Relaxed structures from a DFT study of these cases:
- bis(ethylbenzene)molybdenum adsorbed on 4H-SiC(0001), with one H on each top Si atom
- the reaction Mo(PhEt)2 → Mo(PhEt)* + PhEt (Mo(PhEt)2 = bis(ethylbenzene)molybdenum) on 4H-SiC(0001), with one H on each top Si atom
- the reaction Si-H* + Mo(PhEt)2 → Si-Mo(PhEt)(PhEt·H)* (Mo(PhEt)2 = bis(ethylbenzene)molybdenum) on 4H-SiC(0001), with one H on each top Si atom

They can include metastable forms and reference structures, such as a clean host or a free molecule. Learned potentials proposed many of the starting structures, and made any amorphous part.

A slab (C56H34MoSi48), relaxed in r2SCAN+rVV10 with the first 36 atoms held:
139
Lattice="10.6518 0 0 -5.3259 9.2248 0 0 0 32.5" pbc="T T F"
H 0 0 6
H 5.326 0 6
H 2.663 1.537 6
H 7.989 1.537 6
H 0 3.075 6
H 5.326 3.075 6
H -2.663 4.612 6
H 2.663 4.612 6
H 0 6.15 6
H 5.326 6.15 6
H -2.663 7.687 6
H 2.663 7.687 6
C 0 0 7.098
C 5.326 0 7.098
C 2.663 1.537 7.098
C 7.989 1.537 7.098
C 0 3.075 7.098
C 5.326 3.075 7.098
C -2.663 4.612 7.098
C 2.663 4.612 7.098
C 0 6.15 7.098
C 5.326 6.15 7.098
C -2.663 7.687 7.098
C 2.663 7.687 7.098
Si 3.551 0 7.729
Si 8.876 0 7.729
Si 0.888 1.537 7.729
Si 6.214 1.537 7.729
Si -1.775 3.075 7.729
Si 3.551 3.075 7.729
Si 0.888 4.612 7.729
Si 6.214 4.612 7.729
Si -1.775 6.15 7.729
Si 3.551 6.15 7.729
Si -4.438 7.687 7.729
Si 0.888 7.687 7.729
C 3.554 0.005 9.616
C 0.888 1.537 9.625
C 6.215 1.536 9.615
C -1.775 3.073 9.615
C 3.549 3.076 9.616
C 0.883 4.612 9.616
C 6.214 4.612 9.616
C 3.549 6.149 9.615
C -1.775 6.151 9.615
C -4.437 7.688 9.615
C 0.888 7.687 9.625
C 3.553 9.22 9.616
Si 7.992 1.532 10.24
Si 5.325 3.073 10.241
Si -2.661 4.612 10.241
Si 2.657 4.613 10.24
Si 5.325 6.151 10.241
Si -2.659 7.693 10.239
Si 5.326 0.004 10.252
Si 2.666 1.54 10.252
Si -0.003 3.076 10.251
Si -0.003 6.148 10.251
Si 2.666 7.685 10.252
Si 5.326 9.221 10.251
C 5.327 0.008 12.142
C 2.669 1.542 12.142
C 7.995 1.527 12.116
C -0.007 3.077 12.14
C 5.326 3.074 12.121
C -2.663 4.612 12.12
C 2.652 4.613 12.117
C -0.006 6.147 12.14
C 5.326 6.149 12.121
C -2.656 7.697 12.115
C 2.668 7.682 12.141
C 5.327 9.217 12.14
Si 7.106 3.065 12.735
Si 4.428 4.611 12.737
Si -3.545 6.16 12.733
Si 1.78 0.002 12.765
Si 9.765 1.532 12.766
Si 4.446 1.551 12.791
Si 1.77 3.078 12.766
Si -0.902 4.612 12.787
Si 1.771 6.147 12.767
Si -0.887 7.693 12.766
Si 4.446 7.674 12.787
Si 1.78 9.221 12.766
C 7.115 3.049 14.606
C 4.411 4.61 14.61
C -3.536 6.176 14.604
C 1.783 0.007 14.657
C 9.769 1.525 14.66
C 4.459 1.575 14.713
C 1.762 3.08 14.658
C -0.93 4.613 14.702
C 1.764 6.146 14.662
C -0.884 7.699 14.659
C 4.459 7.651 14.703
C 1.785 9.216 14.659
Si 5.337 0.008 15.283
Si 7.994 1.53 15.259
Si 2.662 1.551 15.279
Si -0.015 3.073 15.283
Si 5.379 3.162 15.29
Si 2.656 4.611 15.262
Si 7.889 4.613 15.275
Si 5.375 6.065 15.276
Si -0.015 6.153 15.283
Si -2.658 7.694 15.259
Si 2.667 7.674 15.283
Si -5.316 9.213 15.283
H 0.023 0.01 16.776
H 2.609 1.55 16.769
H 7.988 1.543 16.751
H -0.001 3.053 16.776
H 2.672 4.609 16.755
H -0.003 6.175 16.776
H -2.661 7.684 16.752
H 2.643 7.678 16.777
H 0.032 9.198 16.775
H 5.374 3.103 16.873
H 7.972 4.616 16.851
H 5.322 6.113 16.85
Mo 6.247 4.64 17.588
H 4.083 1.572 18.356
H 6.587 1.294 18.791
H -2.028 5.61 19.123
H -3.968 7.18 19.147
C 7.619 5.222 19.231
C 6.522 6.115 19.245
H 4.344 6.252 19.249
C 4.497 1.268 19.318
H 8.247 3.129 19.273
C 7.404 3.808 19.31
C 5.194 5.584 19.302
H 4.484 0.177 19.35
C 6.089 3.278 19.371
H 3.966 3.807 19.383
C 4.978 4.187 19.379
C 5.914 1.785 19.502
H 3.831 1.63 20.103
H 6.272 1.499 20.499

A slab (C56H34MoSi48), relaxed in r2SCAN+rVV10 with the first 36 atoms held:
139
Lattice="10.6518 0 0 -5.3259 9.2248 0 0 0 32.5" pbc="T T F"
H 0 0 6
H 5.326 0 6
H 2.663 1.537 6
H 7.989 1.537 6
H 0 3.075 6
H 5.326 3.075 6
H -2.663 4.612 6
H 2.663 4.612 6
H 0 6.15 6
H 5.326 6.15 6
H -2.663 7.687 6
H 2.663 7.687 6
C 0 0 7.098
C 5.326 0 7.098
C 2.663 1.537 7.098
C 7.989 1.537 7.098
C 0 3.075 7.098
C 5.326 3.075 7.098
C -2.663 4.612 7.098
C 2.663 4.612 7.098
C 0 6.15 7.098
C 5.326 6.15 7.098
C -2.663 7.687 7.098
C 2.663 7.687 7.098
Si 3.551 0 7.729
Si 8.876 0 7.729
Si 0.888 1.537 7.729
Si 6.214 1.537 7.729
Si -1.775 3.075 7.729
Si 3.551 3.075 7.729
Si 0.888 4.612 7.729
Si 6.214 4.612 7.729
Si -1.775 6.15 7.729
Si 3.551 6.15 7.729
Si -4.438 7.687 7.729
Si 0.888 7.687 7.729
C 3.553 0.005 9.616
C 0.888 1.537 9.625
C 6.215 1.536 9.615
C -1.775 3.073 9.615
C 3.549 3.075 9.615
C 0.882 4.612 9.616
C 6.214 4.612 9.615
C 3.549 6.149 9.615
C -1.775 6.151 9.615
C -4.437 7.688 9.615
C 0.888 7.687 9.624
C 3.553 9.22 9.616
Si 7.992 1.532 10.24
Si 5.325 3.073 10.241
Si -2.661 4.612 10.241
Si 2.656 4.612 10.24
Si 5.325 6.151 10.241
Si -2.66 7.693 10.239
Si 5.326 0.003 10.252
Si 2.666 1.539 10.252
Si -0.003 3.076 10.252
Si -0.003 6.148 10.251
Si 2.666 7.685 10.252
Si 5.326 9.221 10.252
C 5.327 0.007 12.141
C 2.668 1.542 12.142
C 7.995 1.527 12.117
C -0.007 3.077 12.141
C 5.326 3.074 12.121
C -2.663 4.612 12.12
C 2.651 4.612 12.117
C -0.007 6.147 12.14
C 5.326 6.149 12.12
C -2.657 7.698 12.115
C 2.668 7.682 12.14
C 5.327 9.217 12.141
Si 7.107 3.065 12.735
Si 4.427 4.612 12.735
Si -3.545 6.16 12.733
Si 1.78 0.003 12.767
Si 4.446 1.55 12.788
Si 9.765 1.531 12.767
Si 1.77 3.077 12.767
Si -0.903 4.612 12.788
Si 1.77 6.147 12.767
Si -0.888 7.692 12.765
Si 4.445 7.674 12.787
Si 1.78 9.221 12.766
C 7.115 3.05 14.606
C 4.409 4.611 14.606
C -3.537 6.175 14.605
C 1.784 0.008 14.661
C 9.767 1.524 14.662
C 4.459 1.573 14.707
C 1.762 3.078 14.662
C -0.931 4.612 14.705
C 1.762 6.146 14.661
C -0.885 7.697 14.657
C 4.459 7.65 14.703
C 1.783 9.215 14.659
Si 5.335 0.007 15.281
Si 7.992 1.53 15.26
Si 2.666 1.551 15.284
Si -0.015 3.071 15.285
Si 5.376 3.161 15.279
Si 2.655 4.612 15.261
Si 7.888 4.613 15.277
Si 5.375 6.063 15.277
Si -0.015 6.153 15.283
Si -2.659 7.693 15.259
Si 2.667 7.673 15.283
Si -5.317 9.213 15.284
H 0.021 0.008 16.778
H 2.639 1.549 16.778
H 7.982 1.541 16.752
H -0.003 3.051 16.778
H 2.67 4.614 16.753
H -0.002 6.176 16.776
H -2.662 7.68 16.751
H 2.641 7.676 16.777
H 0.019 9.198 16.772
H 5.363 3.104 16.857
H 7.955 4.619 16.855
H 5.318 6.121 16.853
Mo 6.212 4.629 17.583
H 4.446 1.712 18.733
H 6.127 1.209 18.81
H -2.012 5.213 19.232
H 4.491 6.442 19.229
C 5.37 1.82 19.31
H 7.927 2.804 19.276
C 5.804 3.257 19.289
C 7.186 3.592 19.315
H 3.772 4.053 19.275
C 4.825 4.304 19.314
C 7.587 4.964 19.289
C 5.237 5.659 19.29
C 6.624 6.004 19.307
H -3.717 7.039 19.26
H 4.833 0.274 20.737
C 5.151 1.318 20.737
H 4.384 1.907 21.244
H 6.07 1.396 21.321
